Calculated properties

DFT (r2SCAN) gives ScGd in Pm-3m (remark: not the ground state) a magnetic moment per atom of 3.66 μB per atom. MACE-MPA-0 (machine-learned potential) gives tetragonal FeCo3PtNi3 in P-4m2 (under uniaxial strain of -0.8% in the [001] direction) an E_strained − E_unstrained of 0.427 meV atom⁻¹ and a uniaxial stress (tension positive) of -1.430 GPa. r2SCAN+D3(BJ)-ATM gives trigonal La2YAl3O9 in P-3m1 (under uniaxial strain of -0.8% in the [11-20] direction) an electron effective mass of 0.52 m_0. LDA (VWN) gives A15 Mo3Al ((001) biaxial strain, ε = -2.4%) a DOS within ~0.2 eV of EF of 0.399 states/eV per atom. PET-OMAD-S (machine-learned potential) gives trigonal BeCd3S2Se2 in P3m1 ((11-20) biaxial strain, ε = +1%) an E_strained − E_unstrained of 1.327 meV atom⁻¹ and a ⟨σ∥⟩ (tension positive) of 0.921 GPa. DFT (PBEsol) predicts that SnZnGe2N4 in Cm has a calculated smallest direct gap of 0.816 eV. DFT (PBEsol) gives cubic MgNiCr4O8 in F-43m ((111) biaxial strain, ε = +1.2%) (remark: doubtful: a reported test of magnetic order or of stability may not show what is said of it) a largest on-site spin moment of 2.295 μ_B. PBE+D3(BJ) gives trigonal Ga2S2Se in P-3m1 a mean atomic volume of 22.5 Å³/atom.